With DFT-PBEsol, we obtain for WMoO6 [P4cc] (+1% biaxial strain in the (001) plane) a (001) out-of-plane strain of -0.292 %.
Calculations on hexagonal TaHfC2 [No. 187] with SCAN yield an electronic density of states near the Fermi level (within about 0.2 eV) of 0.267 states/eV per atom and a Fermi-surface average of vF of 6.478 10⁵ m/s.
Calculations on orthorhombic Zr2HfN3 [No. 71] (on the lattice of Zr2TiN3) with DFT-PBE yield an electronic density of states near the Fermi level (within about 0.2 eV) of 0.295 states/eV per atom.
Calculations on t-Te with PBE+D3(BJ) yield an a of 4.310 Å, a cell length c of 5.975 Å, a mass density of 6.614 g cm⁻³, an average nearest-neighbor distance ⟨dNN⟩ of 2.917 Å and a min. NN distance for Te of 2.917 Å. As measured, Te (P3121) has a = 4.45, c = 5.91 Å (hexagonal (trigonal symmetry)) and a density of 6.25 g/cm³ (hexagonal chains, 298 K).
With DFT-PBEsol, we obtain for a sheet of TiWS2Se2 an electronic density of states near the Fermi level (within about 0.2 eV) of 0.591 states/eV per atom.
Calculations on trigonal InAlPSb [No. 156] with r2SCAN+D3(BJ) yield a hole eff. mass (directional harmonic avg.) of 0.220 m₀.
With DFT-PBEsol, we obtain for Ga4PN2Sb [I-42m] a computed energy gap of 0.00 eV.
With PBE+D3, we obtain for orthorhombic In2AlN2Sb [No. 44] a ΔHf of -0.04 eV per atom.
Calculations on orthorhombic Ta5WC6 [No. 65] with DFT (LDA) yield an electronic density of states near the Fermi level (within about 0.4 eV) of 0.351 states/eV per atom.
With AM05, we obtain for tetragonal Nb3Si [No. 82] (-1.5% biaxial strain in the (001) plane) a computed energy gap of 0.00 eV. Experimentally, unstrained Nb3Si (A15, Pm-3n) has a band gap of 0 eV (a metal, no gap).
With DFT-PBE, we obtain for monoclinic CsCrP2Se7 [No. 5] (+1% uniaxial strain along [100]) a net spin moment of 0.27 μB/atom.
With DFT-PBE, we obtain for Al3As2Sb [I-4m2] a single-crystal elastic constant C13 of 42.54 GPa, a single-crystal elastic constant C33 of 92.00 GPa, a single-crystal elastic constant C44 of 45.32 GPa, an isotropic Poisson ratio (VRH) of 0.247, a HV (empirical estimate) of 5.465 GPa and a longitudinal acoustic velocity (polycrystalline average) of 5.333 km s⁻¹.
Calculations on rock-salt RbF [Fm-3m] with DFT-PBE yield an isotropic Poisson ratio (VRH) of 0.276, a longitudinal acoustic velocity (polycrystalline average) of 3.420 km s⁻¹, an aggregate shear-wave velocity VS of 1.904 km s⁻¹ and a Debye temperature (elastic) of 219.8 K. Experimentally, RbF (Fm-3m) has a Poisson's ratio of 0.299 (rock salt, 295 K, Hill average of single-crystal constants, ultrasonic pulse), a longitudinal speed of sound of 3.416 km/s (rock salt, 295 K, Hill average of single-crystal constants, ultrasonic pulse), a transverse speed of sound of 1.828 km/s (rock salt, 295 K, Hill average of single-crystal constants, ultrasonic pulse) and a Debye temperature of 221 K (rocksalt, calorimetric, low-temperature limit).
Calculations on ilmenite-type ZnSnO3 [R-3] (+1% biaxial strain in the (0001) plane) with rigid-ion Morse (force field) yield a lowest optical phonon frequency at Γ (imaginary shown as negative) of 121.5 1/cm.
With DFT-PBEsol, we obtain for rhombohedral ZrSiC2 [No. 160] (at 5 GPa) a ΔV/V0 of -2.816 %.
With GFN1-xTB (tight binding), we obtain for trigonal In2Ga4As5Sb [No. 156] (-2% uniaxial strain along [11-20]) a strain energy per atom of 1.842 meV per atom and a uniaxial stress (tension positive) of -1.265 GPa.
Calculations on orthorhombic CoAgSi2 [No. 31] (at 6 GPa) with DFT-PBEsol yield an electronic density of states near the Fermi level (within about 0.2 eV) of 0.390 states/eV per atom.
Calculations on hexagonal La2Ge [No. 194] (on the lattice of Ca2Ge) with DFT-PBEsol yield an electronic density of states near the Fermi level (within about 0.2 eV) of 1.169 states/eV per atom.
With PET-OMat-S (machine-learned potential), we obtain for rhombohedral Sb3Ga2PAs4 [No. 160] (remark: doubtful: the cells may differ in a second way, such as a distortion that only some of them made, so their differences needn't come from the stated change) a ΔHf of -0.06 eV per atom.
With DFT-r2SCAN, we obtain for monoclinic TiIrSi2 [No. 11] (+2% biaxial strain in the (001) plane, other dimensions held) an average nearest-neighbor distance ⟨dNN⟩ of 2.470 Å, a distance from iridium to the closest atom in its first coordination shell of 2.456 Å and a longest Ir–neighbour distance in the first coordination sphere of 2.639 Å.
With LAK, we obtain for hexagonal Pd4GeSi [No. 174] (remark: doubtful: it includes the strain energy of another functional's geometry) a ΔHf of -0.47 eV per atom.
With DFT-PBEsol, we obtain for Cr3SiP [P-421m] a mass density of 5.443 g cm⁻³, an average nearest-neighbor distance ⟨dNN⟩ of 2.253 Å, an a of 5.333 Å, a cell length c of 4.614 Å and a ⟨dNN⟩ (Si site, 14-fold coordination) of 2.815 Å.
Calculations on L12 NbZn3 with DFT-PBEsol yield a bulk modulus of 140 GPa.
Calculations on MgPd [Pm-3m] (on the lattice of MgAg) with DFT-PBEsol (remark: without LO-TO splitting) yield a highest-frequency Γ mode without LO–TO splitting of 190 1/cm.
Calculations on cubic MoO3 [No. 221] with DFT-PBEsol yield a longitudinal acoustic velocity (polycrystalline average) of 9.297 km s⁻¹, an aggregate shear-wave velocity VS of 5.150 km s⁻¹ and a Debye temperature (elastic) of 715.5 K. In experiments on MoO3 (Pnma), the Debye temperature is 340 K (calorimetric, specific heat).
Calculations on InYAl2N4 [P-42m] with DFT-PBE yield a computed direct band gap of 1.795 eV.
Calculations on monoclinic Ga2PAs [No. 6] (Pm order with 56% unlike pairs) with DFT-PBE yield a ΔHf of -0.37 eV per atom.
With DFT-r2SCAN, we obtain for TaNbP2 [P3m1] a Fermi-surface average of vF of 2.383 10⁵ m/s.
Calculations on hexagonal CsBa2AsCl2 [No. 187] with vdW-DF-C09 yield a ΔHf of -2.04 eV per atom.
Calculations on Ge3SSe2 [P-3m1] with MACE-MPA-0 (machine-learned potential) yield a lowest optical phonon frequency at Γ (imaginary shown as negative) of -55.09 1/cm.
Calculations on Cu2PbO2 [C2/c] (+3.38% shear strain between [001] and [010]) with PW91 yield an electron band mass of 0.42 m₀.
Calculations on a free-standing 2D crystal of Cr2PbGeI2 (+1% biaxial strain in its plane) with DFT-PBE yield an average nearest-neighbor distance ⟨dNN⟩ of 2.798 Å, an out-of-plane distance between the outermost atoms of 7.798 Å, a distance from iodine to the closest atom in its first coordination shell of 2.820 Å and a longest I–neighbour distance in the first coordination sphere of 2.878 Å.